Computed values

## clean a-HfO$_2$ surface, reaction C4H9S* → C4H8 + S* + H* at a full inhibitor layer of butanethiol (bound by BuSH → C4H9S* + H*; 0.8 per nm²), surface cell area 1.19 nm²
r2SCAN+rVV10 results
remark: this method missed its lab check on layers' densities and losses; one patch of a glass that a learned potential made
activation barrier: 2.44 eV
energy change of reaction, with the products still adsorbed: 0.74 eV
reaction energy to the separated products: 1.32 eV
desorption energy of the gaseous by-product: 0.58 eV